crystal & case & functional & remark & common logarithm of the fraction of sites occupied by the intact molecule at equilibrium at 250 °C, disregarding reactions \\
\hline
a-SiO2 (4.1 OH/nm²) & (cyclopentadienyl)trimethoxohafnium adsorbed on a full inhibitor layer of (dimethylamino)trimethylsilane (bound by SiMe3(NMe2) + H* → SiC3H9* + C2H7N; 2.8 per nm²), less one molecule per cell,, 1.45 nm² surface unit cell, gas-phase pressure of 10 Pa & transition-state theory on ωB97M-V//r2SCAN+rVV10 & not checked against measurements; one patch of a glass that a learned potential made; the slab has a lower form; with estimated vibrations & -7.2 \\
a-Si3N4 with an areal density of 4.3 per nm² for NH2 and 4.3 per nm² for NH & (ethylcyclopentadienyl)(pyrrolyl)ruthenium adsorbed on a full inhibitor layer of acetic acid (bound by AcOH + NH2* → C2H3O2* + NH3; 4.3 per nm²), 1.16 nm² surface unit cell, gas-phase pressure of 10 Pa & transition-state theory on HSE06-D3(BJ)//r2SCAN+rVV10 & not checked against measurements; one patch of a glass that a learned potential made; the slab has a lower form; with estimated vibrations & -6.2 \\